First-principles data

formula & case & functional & remark & molybdenum–hydrogen bond length [Å] & d$_{min}$(Mo–Mo) [Å] & longest Mo-Mo bond distance [Å] \\
\hline
pristine Mo(110) & surface Mo atom (bonded to H and 10 Mo; level with the adsorbate-free surface's top heavy atom; one of 2 alike) beside reacted HexSH (split into C6H13S (on Mo) and H (on Mo)), coverage 0.89 × 10¹⁴ cm⁻² & r2SCAN+rVV10 & other products may be lower & 2.05 & 2.65 & 3.15 \\